DFT results

compound & space group & case & method & remark & result \\
\hline
orthorhombic MoN & Pnma & Auᵢ diffusion, cell edges ordered b < c < a & RPBE on r²SCAN geometries & not checked against measurements; the perfect host can distort, which makes this less sure & diffusion barrier along [010] 3.07 eV; in-plane (100) migration barrier, upper bound 3.40 eV; Em (3D), upper bound 4.02 eV; dissolution energy of Au at the rate-limiting saddle point (reference: bulk gold) 11.76 eV; relative energy of the true interstitial configuration, referenced to the most stable configuration with the atom on a host site 1.99 eV; migration barrier for purely interstitial diffusion, without occupying a host lattice site 1.58 eV \\
second intermediate in the aqueous cleavage of the Si-O bond of Si(OH)3-OSi(CH3)3 (a cluster model of a silylated oxide or low-k film) by water (helped by H3PO4) & - & 3 further explicit waters, etchant at 1 mol/L, associative path; at this point: adduct & B3LYP-D4/C-PCM & - & distance between the central Si and the leaving O 1.923 Å \\
product complex of the gas-phase reaction Hf(CH3)2Cp2 + Si(OH)3(Si(OH)3) → Hf(Si(OH)3)(CH3)Cp2 + Si(OH)3(CH3) & - & singlet; second reactant: a molecular model of an oxygen vacancy, which is an Si-Si bond; surface modeled: silica & ωB97M-V//ωB97X-D3(BJ) & not checked against measurements & enthalpy change from the free reactants at 298 K -105.8 kJ/mol \\
clean α-Al₂O₃(0001) & - & C atom (bonded to 2 H and 2 F) of intact adsorbed CH2F2, adsorption density 0.73 nm⁻² & r²SCAN on r²SCAN+rVV10 geometries & less sure, as electrons probably drifted into a level that the hole pulls down & final-state Bader charge of C, including the core-hole charge 0.13 e; screening electrons gained by the adsorbate with the core hole (Bader count, which overstates charge transfer) 0.31 \\
abstraction TS for RhH(CO)₄(g) + NH₂(g) → Rh(CO)₄(g) + NH₃(g) & - & doublet-state reaction & ωB97X-D3(BJ) & - & magnitude of ν_imag 83 cm^-1; sum of Hirshfeld atomic charges Σq over the fragment from reactant 1 0.00 e; sum of atomic spin populations over the first reactant 0.11 \\
pristine AlN(10-10) & - & N atom (in C2H6N; bonded to 2 C, and to Al of the surface) of reacted Sn(NMe2)4 (split into C4H12N2Sn (on Al and N), C2H6N (on Al and N) and C2H6N (on Al)), adsorption density 0.59 nm⁻² & HSE06 ΔSCF on r²SCAN+rVV10 geometries & not checked against measurements; other products may be lower & N 1s core-level shift (CLS) referenced to N with 2 C and one Sn as bonded neighbors in the isolated Sn(NMe2)4 molecule -0.79 eV \\
GaF3(01-12) with one added GaF3 unit & - & ligand transfer F* + Hacac → acac* + HF, which hands acac to the added Ga atom (originally bonded to 6 F), 2.01 nm² cell & transition-state theory on rev-vdW-DF2//r²SCAN+rVV10 & r2SCAN+rVV10 missed its lab check on barriers; a bond has opened before the start, over an unknown barrier; a higher saddle may lie on the way; the barrier may be largely the molecule's release from another site; the products lie above the transition state & log10 of the rate constant (s⁻¹) from the adsorbed state at 150 °C -1.4; log10 of the rate constant (s⁻¹) from the adsorbed state at 250 °C 1.3; log10 of the rate constant (s⁻¹) from the adsorbed state at 350 °C 3.1 \\
monoclinic HfO₂ & - & (Y_Hf + Zr_Hf) complex, charge +1, spin 1, about C1 symmetry, nucleus: O with 2 Hf at 2.10 to 2.12 Å, 1 Y at 2.25 Å and 1 O at 2.27 Å, 2.65 Å from the atom with the most spin & r²SCAN on HSE06 geometries & - & ¹⁷O quadrupolar coupling constant CQ -8.24 MHz; local spin population from Voronoi analysis 0.459 electrons \\
amorphous SiO₂ surface bearing 1.4 free OH groups per square nanometer & - & etch step (*O)2Si(OH)2 + H2O(g) + H2O(g) → (*O)Si(OH)3 + *OH + H2O(g) (H2O breaking the Si-O back bond, with a second H2O as the proton's relay; once the site has reacted with 1 H2O), at the Si atom initially coordinated to four O atoms at 1.61, 1.63, 1.63 and 1.64 Å, breaking the 1.61 Å bond, 1.45 nm² supercell & RPBE//r²SCAN+rVV10 & not checked against measurements; one patch of a glass that a learned potential made; one site of one small amorphous model; the surface is metastable, as it has a lower form & total binding energy of the two coadsorbed reactants relative to the free molecules and surface (negative if bound) -1.31 eV; overall reaction energy (isolated reactants to isolated products) 0.15 eV; ΔE_rxn (separated reactants → separated products, best site found) -0.27 eV; reaction energy ΔEr (free reactants to adsorbed products, desorption excluded) 0.12 eV \\
(2×1)-reconstructed Si(100) carrying one Cl on every dimer atom & - & etch step (*O)2(*SiCl)SiCl + Cl(g) → (*O)2SiCl2 + *SiCl• (Cl• breaking the Si-Si dimer bond; O inserted in two of its back bonds), periodic surface cell, 1.18 nm² in area & HSE06-D3(BJ)//r²SCAN+rVV10 with a ωB97M-V cluster correction & r2SCAN+rVV10 missed its lab check on barriers; a lower path may exist; its electronic state is in doubt; semilocal DFT tends to lower or remove radicals' barriers & energy barrier from the adsorbed state 0.62 eV; energy barrier for the back reaction 2.48 eV \\
the reaction TiBr4* → TiBr3* + Br* on Al-terminated γ-TiAl(110) precovered with 8.8 CH3 per nm² & - & 1.37 nm² cell & optB88-vdW//rev-vdW-DF2 & the same calculation in rev-vdW-DF2 missed its lab check on clean surfaces' barriers; the surface itself rearranges; counts from the reactant's rearranged layer; the top may be too high, as its layer is in a higher form than the reactant's; the search may have missed a lower arrangement of the layer; may include a further rebuilding of the surface; the layer is metastable; only an estimate, as no saddle converged; it binds differently on the clean surface & transition-state destabilisation relative to the clean surface, both energies referenced to the gas (positive = less stable) 2.22 eV \\
structurally distorted (100)-oriented cubic TaN with a bare surface & - & F atom (bonded to Ta of the surface; F-surface Ta 1.91 Å; one of 3 alike) of reacted hexafluorobutadiene (split into C4F2 (on N and Ta) and 4 × F (on Ta)), adsorption density 0.65 nm⁻² & RPBE ΔSCF on r²SCAN+rVV10 geometries & not checked against measurements; the thin slab distorts; the surface is metastable, as it has a lower form; the slab is probably too thin, so it may be 0.4 eV off; other products may be lower & ΔEB(F 1s) + Φ(adsorbate-free surface), relative to the average over 6 F bonded to C in gaseous C₄F₆ -6.89 eV \\
reaction Al(N(CH3)2)(CH3)* → Al(N(CH3)2)* + CH3* on Al-terminated D023-ZrAl3(110) & - & - & rev-vdW-DF2 & this method missed its lab check & activation energy from the adsorbed reactant 0.79 eV \\
zinc-doped InSb (F-43m) with a dopant concentration of 2.3×10²⁰ atoms/cm³ (1.56% of the indium replaced) & - & neutral dopants in a periodic supercell, lattice constants fixed at the undoped r2SCAN+rVV10 values, without SOC & DFT-r2SCAN & not checked against measurements & Fermi level position below the valence band maximum 0.126 eV; conduction band minimum relative to the Fermi level 0.237 eV \\
orthorhombic Ni₂Si & Pnma & point defect Ti_Ni, most stable of the symmetry-inequivalent sites & optB86b-vdW on r²SCAN geometries & not checked against measurements & solution energy of Ti relative to bulk Ti and bulk Ni 0.20 eV \\
(CH₃)₃CN-precovered Mo(321) (3.0 (CH₃)₃CN per nm²) with adsorbed CH₂OH & - & slab area 1.67 × 10⁻¹⁴ cm² per cell & r²SCAN+rVV10//rev-vdW-DF2 & the same calculation in rev-vdW-DF2 missed its lab check on clean surfaces; the layer has a lower arrangement that the search missed; the search may have missed a lower arrangement of the layer; the clean surface's cell may differ in width & ΔE_ads relative to the clean surface (positive = weaker adsorption) 0.06 eV \\
non-crystalline Si₄O₅N₂ & - & reaction Si-N + H2 → Si-H + H-N of one molecule with one Si-N bond, a single 1.73 Å bond taken as typical, Si under attack has 2 Si–O and 2 Si–N bonds, leaving N bridges 3 Si with angles of 131° and 131° to the attacked bond & PBE0-D3(BJ) on r²SCAN+rVV10 geometries & a learned potential made the glass & calculated Eg(Γ) before the molecule arrives 6.07 eV; calculated HOMO–LUMO gap of the reactant-complex cell at Γ 6.14 eV \\
aqueous cleavage of the Si-Ge bond of SiH-Ge at a corner of a ten-atom cage cut from silicon and capped with H, as on a (111) face, with Si elsewhere (a cluster model of SiGe) by F⁻ & - & explicit solvation by 3 further H2O, 1 mol dm⁻³ etchant, by an associative mechanism & ωB97M-V/SMD//B3LYP-D4 & this method missed its lab check; ωB97M-V's barriers for Ge and SiGe are far above those from measured etch rates & gas-phase electronic term ΔE‡_gas of the Gibbs energy of activation at 25 °C -64.0 kJ/mol; solvation part of ΔG_act (continuum model, T = 25 °C) 103.0 kJ/mol; ZPE correction to the activation free energy at 25 °C -5.8 kJ/mol; thermal enthalpy term ΔH‡_therm of the Gibbs energy of activation at 25 °C -0.6 kJ/mol; −TΔS contribution to ΔG‡ at 25 °C 59.2 kJ/mol \\
NHNH* dissociation to NHN* + H* at the (100) surface of iridium & - & - & rev-vdW-DF2 & not checked against measurements & surface reaction energy ΔE, each adsorbate in its own cell 0.11 eV \\
3C-SiC & F-43m & Rh on Si's site, 3C polytype, charge -1, spin 1, about Cs symmetry, nucleus: C with 3 Si at 1.84 to 1.87 Å and 1 Rh at 2.02 Å, 2.02 Å from the atom with the most spin, the lower in isotropic coupling's size of 2 such & DFT-HSE06 & the ground state is unsure & smallest-magnitude principal component of the carbon-13 HFC tensor -1.36 MHz; intermediate-magnitude principal value of the ¹³C hyperfine tensor -3.99 MHz; principal ¹³C hyperfine coupling constant of largest magnitude 9.81 MHz; core spin-polarisation contribution to the ¹³C Fermi contact term -4.82 MHz \\
wurtzite GaN & P6₃mc & (As_N + Nᵢ) complex, total magnetic moment 1 μB for q = 0 and 0 μB for q = -1 & HISS & the pair isn't bound at some charges; such barriers missed their lab check, and real ones can be far lower & classical barrier for electron capture at charge state 0 (configuration-coordinate diagram) 0.05 eV; electron capture barrier from Marcus theory (initial charge state 0) 0.02 eV \\
tetragonal ZrSiO₄ & I4₁/amd & point defect Cu_Si, using elemental reference phases for the atomic chemical potentials & DFT-HSE06 & not checked against measurements & formation energy at the VBM for charge state -3 19.99 eV \\
aqueous oxidation of the Si-As bond of SiF3-AsH2 (a cluster model of arsenic-doped silicon) by H2O2 & - & extra explicit H2O: 3, etchant: 1 mol/L, reaction type: multistep oxidation & PBE0-D3(BJ)/SMD//B3LYP-D4 & this method missed its lab check; the change with temperature is unreliable & decadic logarithm of the Eyring–Polanyi rate per bond in s⁻¹ at 80 °C with etchant at 1 mol dm⁻³ 3.0 \\
Si₀.₅Ge₀.₅(100)-(2×1), with one F on each dimer atom & - & etch step F(g) → F (on its neighbour Si), with the surface's Si-Si parted (the first reaction of F• near the Ge-Si back bond of (*Ge)(*Si)(*SiF)GeF), near the site: one Si atom starts bonded to Si at 2.34, Si at 2.37, Si at 2.37, Ge at 2.40 Å, 1.22 nm² cell & r²SCAN+rVV10 & one random arrangement of the alloy & d_Si-F (new bond, product) 1.63 Å \\